Calculated properties

A Si atom (in SiH3; bonded to 3 H, and to Si of the surface) of reacted SiH2 (turned into SiH3 (with H from the slab, on Si)) on H-terminated Si(111) (one H per top-layer Si atom) (adsorbed at an areal density of 0.87/nm²) was studied in r2SCAN ΔSCF on r2SCAN+rVV10 geometries (remark: not checked against measurements; other products may be lower), where its ΔBE(Si 2p3/2) vs. gas-phase SiH2 (reference Si bonded to 2 H) equals -3.46 eV, its initial-state contribution to the Si 2p3/2 core-level shift relative to Si bonded to 2 H in gas-phase SiH2 equals -0.60 eV and its final-state relaxation contribution to the Si 2p3/2 chemical shift from silicon bonded to 2 hydrogen atoms in the free SiH2 molecule equals -2.86 eV.

Within HSE06 ΔSCF on r2SCAN+rVV10 geometries, a Si atom (in a molecule with no bond to the surface; bonded to N and 3 C; one of 2 alike) of intact adsorbed SiMe3(NHSiMe3) on hydroxylated (0001) surface of α-Al2O3 with a bridging OH density of 15.3 nm⁻² (adsorbed at an areal density of 0.73/nm²) (remark: not checked against measurements) is found to have a Si 2p3/2 core-level binding energy shift relative to Si bonded to N and 3 C in SiMe3(NHSiMe3) vapor of -0.96 eV.

Within r2SCAN ΔSCF on r2SCAN+rVV10 geometries, a Si atom (in C3H9O5Si; bonded to 3 O, and to O of the surface) of the adsorbed product of the step O-SiMe(OMe)2* + O3 → O-Si(OMe)2(OOOMe)* (earlier: SiMe(OMe)3 binds at O-H and loses OMe as MeOH) on hydroxylated α-cristobalite SiO2(101) (single silanols, 4.9 OH/nm²) (adsorbed at an areal density of 0.61/nm²) (remark: not checked against measurements; the product may have lower forms) is found to have a core-level Si 2p3/2 binding-energy shift (relative to Si bonded to 3 O and C in gaseous SiMe(OMe)3) of 1.27 eV, an initial-state part of the Si 2p3/2 shift (relative to Si bonded to 3 O and C in gaseous SiMe(OMe)3) of 1.90 eV and a final-state (screening) part of the Si 2p3/2 shift (relative to Si bonded to 3 O and C in gaseous SiMe(OMe)3) of -0.63 eV.

Within HSE06 ΔSCF on r2SCAN+rVV10 geometries, a Si atom (bonded to 4 O, and to O of the surface) of intact adsorbed Si(OEt)4 on pristine monoclinic HfO2(-111) (adsorbed at an areal density of 0.76/nm²) (remark: not checked against measurements) is found to have a core-level Si 2p3/2 binding-energy shift (relative to Si bonded to 4 O in gaseous Si(OEt)4) of 0.78 eV.

A Si atom (in Cl3Si; bonded to 3 Cl, and to O of the surface) of the adsorbed product of the step O-H* + SiCl4 → O-SiCl3* + HCl on OH-terminated anatase TiO2(001) (4.7 terminal OH nm⁻²) (adsorbed at an areal density of 0.78/nm²) was studied in HSE06 ΔSCF on r2SCAN+rVV10 geometries (remark: not checked against measurements; the real surface's full reconstruction is left out; the product may have lower forms), where its ΔBE(Si 2p3/2) vs. gas-phase SiCl4 (reference Si bonded to 4 Cl) equals -1.42 eV.